Computed values

Formula  Case  Theory  Remark  Net Ru growth per cycle (100 °C) [atoms/nm²]  Net Ru growth per cycle (200 °C) [atoms/nm²]  Net Ru growth per cycle (300 °C) [atoms/nm²]
thermal ALD of Ru on Ru(0001) from Ru(CH2CHCH2)2(cod), then NH3, then H2  doses: 10 Pa for 2 s then 100 Pa for 10 s then 100 Pa for 10 s, with 5 s purges, cod: 1,5-cyclooctadiene  a mean-field microkinetic model on optB88-vdW//rev-vdW-DF2 (worse than guessing on published processes)  this model missed its lab check; the model has no sink for the precursor's carbon, so any that stays limits growth; no growth of Ru, with solid C favoured; that may be false, as this functional puts deposition too far uphill  0.00  0.00  0.00